First-principles data

formula, space group, functional, remark, result, measured
GdNiSn, "Pnma, no. 62", DFT (r2SCAN), -, theoretical density 8.98 g/cm³; ΔE vs. competing phases -40 meV/atom; cohesive energy 4.63 eV atom⁻¹; Fermi-level density of states 0.57 per eV per atom, -
InNaO6Te2, "Pbca, no. 61", r²SCAN+rVV10, -, magnetization M 0.00 μ_B/atom, -
NaAl(CO3)(OH)2, "Imma, no. 74", DD-r²SCANH, -, DD-r²SCANH Eg(min. direct) − Eg(fundamental) 0.23 eV, -
CrO6SbTi, "P4_2nm, no. 102", "PBEsol+DMFT at 600 K, paramagnetic", -, "max. local √⟨m_z²⟩ (DMFT) 3.08 Bohr magnetons; maximum persistent local moment μ_loc (one Cartesian component, paramagnetic DMFT) 2.9 Bohr magnetons; computed energy gap of the paramagnetic state from dynamical mean-field theory 2.0 eV", -
F6Rh, "Im-3m, no. 229", hybrid DFT (HSE06), -, computed band gap 3.08 eV, -
Li2Mn2O12P3, "P2_1/c, no. 14", r²SCAN+U, the magnetic order is undecided, magnetization M 0.00 μ_B/atom, -
Cs2Te4Zn3, "Ibam, no. 72", DFT-PBE, -, magnetization M 0.00 μ_B/atom, -
F8MnSn, "Cmmm, no. 65", r²SCAN+rVV10, -, ΔEf -2.60 eV atom⁻¹, -
Al2CuN4P, "I-4, no. 82", HSEsol, -, ΔEf -0.98 eV atom⁻¹, -
Bi2PtSr4, "I-42d, no. 122", DFT-PBE, -, ΔEf -0.82 eV atom⁻¹, -
Fe2NNaO2, "Cc, no. 9", DFT (r2SCAN), -, "site magnetic moment (max.) 3.39 Bohr magnetons; volume magnetization μ0M 0.00 T; lowest energy among non-FM spin configurations, referenced to FM -612 meV per magnetic atom", -
B2CsF7, "P-1, no. 2", r²SCAN0, -, volume 17.2 Å3/atom, -
F4IKO, "Cm, no. 8", hybrid DFT (HSE06), -, computed minimum direct band gap 6.89 eV, -
SiTe3Zn, "C2/m, no. 12", vdW-DF3-opt2, -, theoretical density 4.97 g/cm³; ΔE vs. competing phases 65 meV/atom, -
BaKO6Re2, "Fm-3m, no. 225", DFT (r2SCAN), -, bulk modulus 207 GPa, -
Er2NiSb2, "R3m, no. 160", DFT (r2SCAN), -, volume 24.1 Å3/atom, -
AlN2NaZn, "P2/m, no. 10", r²SCANh, -, computed minimum direct band gap 2.63 eV; theoretical density 4.05 g/cm³; ΔE vs. competing phases -13 meV/atom, -
B4Cd2Zr3, "P-3m1, no. 164", DFT (r2SCAN), -, bulk modulus 135 GPa, -
P, "R-3m, no. 166", optB86b-vdW, -, ΔEf 0.17 eV atom⁻¹, P (red): formation enthalpy -17.6 kJ/mol (298.15 K)
Ba6Co5NbO17, "P1, no. 1", r²SCAN+U, -, computed minimum direct band gap 1.36 eV, -
ordered K0.5Li0.5N3, "C2/m, no. 12", DFT (r2SCAN), -, volume 14.7 Å3/atom, -
RhPS4, C2/m, DFT-PBE, -, magnetization M 0.00 μ_B/atom, -
Li5Mn2P4, "I-4, no. 82", DFT (r2SCAN), -, computed band gap 0.00 eV, -
ordered Fe3In0.5Ga0.5Sn, "R3m, no. 160", DFT (r2SCAN), -, volume 15.8 Å3/atom, -